{"compound": "amorphous Si₃N₄ with areal densities of 4.3 × 10¹⁴ NH₂/cm² and 4.3 × 10¹⁴ NH/cm²", "system": "F atom (in C4F5; bonded to C; F-C 1.37 Å; one of 3 alike) of reacted hexafluorobutadiene (split into C4F5 (on N) and F (on Si)), θ = 0.86 nm⁻²", "method": "r2SCAN ΔSCF on r2SCAN+rVV10 geometries", "remark": "not checked against measurements; one small patch, and a learned potential made the glass; the surface is metastable, as it has a lower form; other products may be lower", "initial-state part of the F 1s shift (relative to F bonded to C in gaseous C4F6, a weighted mean over 6 such atoms) [eV]": -1.72}
{"compound": "amorphous InGaZnO4 with 6.9 OH per nm²", "system": "F atom (in a molecule with no bond to the surface; bonded to Cl; accepting an H bond from O; one of 2 alike) of intact adsorbed ClF3, coverage 0.86 per nm²", "method": "r2SCAN ΔSCF on r2SCAN+rVV10 geometries", "remark": "not checked against measurements; one small patch, and a learned potential made the glass; the surface is metastable, as it has a lower form; at best metastable, as a reacted form is lower", "initial-state part of the F 1s shift (relative to F bonded to Cl in gaseous ClF3, a mean over 2 such atoms) [eV]": -0.87}
{"compound": "clean InP(110) surface", "system": "F atom (in F5W; bonded to W; F-W 1.90 Å; one of 4 alike) of the adsorbed product of the step WF6 → WF5* + F*, θ = 0.68 nm⁻²", "method": "r2SCAN ΔSCF on r2SCAN+rVV10 geometries", "remark": "not checked against measurements; the product may have lower forms", "initial-state part of the F 1s shift (relative to F bonded to W in gaseous WF6) [eV]": -0.70}